Simulation summary

The reaction PH2* → PH* + H* (decomposition of an adsorbed fragment; the group's H moves to a surface Ge atom that is two bonds from its site, and its P atom bonds to a surface Ge atom that is two bonds from its site) at the two atoms of one dimer (Ge-PH2 and Ge-H) on otherwise clean Ge(001)-2×1 with its in-plane lattice constant strained by −1.5% (2.48 nm² cell) was studied in rev-vdW-DF2//r2SCAN+rVV10 (remark: r2SCAN+rVV10 missed its lab check on barriers; a state with two lone dangling bonds may have a lower, spin-polarized form; its electronic state is in doubt; the path was followed in a higher electronic state), where its activation barrier equals 1.30 eV and its reverse barrier equals 0.60 eV. Within ωB97M-V//ωB97X-D3(BJ), the reactant complex of the gas-phase protolysis SiH2Cl2 + (CH3)2NNH2 → SiHCl2NHN(CH3)2 + H2 (singlet) (remark: not checked against measurements) is found to have an enthalpy at 298 K relative to the separated reactants of -35.8 kJ/mol. Within RPBE, a regular Si-N bond near the interface of Si2N2O on Si(001) (2.2 Å into the amorphous Si2N2O from interface 1, total charge 0, reaction: Si-N + H2 → Si-H + H-N) (remark: one path at one site in one model; not checked against measurements) is found to have a forward barrier of 0.90 eV, a reverse barrier of 1.49 eV and a reaction energy (final less initial state) of -0.59 eV. In on Co's site in hcp Co [P63/mmc] was studied in RPBE (remark: this method missed its lab check), where its change in formation energy at a hydrostatic volume change of -1.5% equals 171 meV, its change in formation energy at a hydrostatic volume change of +1.5% equals -166 meV, its change in formation energy at -2% biaxial strain in the (001) plane equals 316 meV, its change in formation energy at +2% biaxial strain in the (001) plane equals -311 meV, its change in formation energy at -1% strain under uniaxial stress along [100] equals 43 meV and its change in formation energy at +1% strain under uniaxial stress along [100] equals -44 meV. wurtzite AlN with 12.5% Be and 12.5% Zr on the cation sublattice (stress-free, one quasi-random Al36Be6Zr6N48 cell) was studied in HSE (remark: the same calculation in r2SCAN+rVV10 missed its lab check; linear only in small fields; linear only in small strains; functionals disagree widely), where its electromechanical coupling kt² equals 5.7 %. Within r2SCAN+rVV10, one H2 molecule in amorphous phase of Si$_4$O$_5$N$_2$ (at one cell's lowest site, centred 2.89 Å from the nearest atom of the undisturbed glass, closest contact H to O 2.73 Å, at rest) (remark: a learned potential made the glass) is found to have a Bader charge of the molecule of 0.00 e, a bond length in the molecule of 0.747 Å, a largest displacement of an atom of the glass of 0.04 Å and a strain energy of the glass of 0.00 eV. An In atom (bonded to 5 O; to 6 O without the defect; 2.23 Å from the defect) at an O vacancy holding one H (charge +1; as H on metal; the missing O was bonded to 1 In and 2 Ga; nearest metals Ga at 1.8 Å, In at 2.2 Å, Ga at 2.3 Å, Ga at 3.4 Å and Ga at 3.7 Å) in amorphous indium-gallium oxide (1:5 In:Ga) was studied in r²SCAN (remark: not checked against measurements; a learned potential made the glass; without the cell's charged background, about 0.2 eV higher per unit of positive charge; with the core hole its sign may differ), where its initial-state In 1s binding-energy shift (relative to its element's mean in the defect-free film) equals 0.73 eV and its initial-state In 1s binding-energy shift (relative to the same atom without the defect) equals 0.65 eV. Within LAK ΔSCF on r2SCAN geometries, a Zn atom (neighbours O at 2.01, 2.04, 2.10 and 2.10 Å; H at 1.84 and 2.00 Å; nearest metal In at 2.97 Å; 1.84 Å from the defect) at an O vacancy holding two H (charge 0; as two H on metals; the missing O was bonded to 2 In, 1 Ga and 1 Zn; nearest metals Zn at 2.0 Å, Ga at 2.4 Å, In at 2.5 Å, In at 2.5 Å and Ga at 3.3 Å) in a-InGaZnO$_4$ (low density, 4.75 g/cc) (remark: not checked against measurements; a learned potential made the glass) is found to have a core-level Zn 2p binding-energy shift (relative to its element's mean in the defect-free film) of -0.13 eV. Within ωB97M-V//ωB97X-D3(BJ), gaseous ZrCp2Me (name: bis(cyclopentadienyl)(methyl)zirconium) is found to have a Zr 4d share of the orbital emptied by vertical ionization of 76 %, a C 2p share of the orbital emptied by vertical ionization of 11 %, a Zr 5s share of the orbital emptied by vertical ionization of 10 % and a root-mean-square radius of the orbital emptied by vertical ionization of 1.7 Å. the gas-phase dissociation Hf(OtBu)4 → Hf(OtBu)3 + OtBu was studied in ωB97M-V//ωB97X-D3(BJ) (remark: not checked against measurements), where its bond dissociation energy at 0 K equals 5.29 eV. Within DD-PBE0 on HSE06 geometries, a Sr vacancy (VSr) in antiferrodistortive TiSrO$_3$ (charge -1, spin 1/2, about C1 symmetry, nucleus: Sr with 12 O at 2.63 to 2.88 Å, 2.78 Å from the atom with the most spin) (remark: this charge is never the stable one; some of the distortion may be the host's own; the isotropic part lacks core polarization) is found to have an isotropic ⁸⁷Sr hyperfine coupling a of 1.13 MHz and an axial ⁸⁷Sr hyperfine coupling b (A∥ = a + 2b) of -0.04 MHz. gaseous NiF(OH) (name: fluoro(hydroxo)nickel) was studied in ωB97M-V//ωB97X-D3(BJ), where its Ni 3d share of the extra electron's orbital in the relaxed anion equals 73 %, its Ni 4s share of the extra electron's orbital in the relaxed anion equals 22 % and its root-mean-square radius of the extra electron's orbital in the relaxed anion equals 1.2 Å.